Simulation summary

Nb2MoAl9 in Fmmm | BEEF-vdW (remark: doubtful: the cell and its end members may not have kept one structure) | ΔH_mix relative to NbAl3 (I4/mmm) and MoAl3 (I4/mmm): -3.781 meV/atom